First-principles data

formula  theory  remark  migration energy of the substitutional aluminum–molybdenum vacancy complex along [-111] [eV]  migration energy of the substitutional aluminum–molybdenum vacancy complex along [2-57] [eV]  migration energy of the Al interstitial or interstitialcy along [-111] [eV]  migration energy of the Al interstitial or interstitialcy along [2-57] [eV]
grain-boundary diffusion of Al in the bcc Mo Σ13 (431)[-111] symmetric tilt boundary  DFT (PBEsol)  the same calculation in r2SCAN missed its lab check  0.97  1.21  0.85  1.51